Simulation summary

CuWO$_3$(NO$_3$) [P$\bar{6}$2m, #189] by r²SCAN+rVV10 → calculated band gap 0.00 eV
GaBN$_2$ [Pm, #6] by r2SCAN → formation energy -0.70 eV per atom
Y$_2$Ge$_3$N$_4$ [Cmc2$_1$, #36] by the learned potential PET-MAD, at its own relaxed structure and not DFT's → volume in a learned potential, at its own relaxed structure 15.27 Å³ per atom, formation energy in a learned potential, at its own relaxed structures -0.718 eV per atom, energy above rivals in a learned potential, at its own relaxed structures 222 meV per atom
NiAs$_2$O$_4$ [P4$_2$/mbc, #135] by r²SCAN+U → shear modulus 30 GPa, Young's modulus 80 GPa
Cd$_4$TlBiAs$_4$ [P2/m, #10] by r²SCAN+rVV10 → shear modulus 25 GPa, Young's modulus 65 GPa
CoWO7Se [Cm] by r²SCAN+U+rVV10 → formation energy -1.27 eV per atom
Y$_2$Mn$_3$Ga(10$\bar{1}$1) [R$\bar{3}$m, #166] by r2SCAN → surface energy 1.53 J/m²
NiTiTe2 [P-3m1] by r²SCAN+rVV10 → shear modulus 49 GPa, Young's modulus 115 GPa